First-principles data

defect chalcopyrite In<sub>2</sub>CdSe<sub>4</sub> (I-4)
functional: DFT-PBEsol
formation energy: -0.5 eV per atom